compound & symmetry & method & result \\
\hline
C$_6$GePb$_3$Si$_2$ & P31m & r²SCAN & formation energy from the elements 0.84 eV/atom \\
CaPd2P2 & I4/mmm & PET-OMat-S (machine-learned potential) & volume 17.0 Å³/atom \\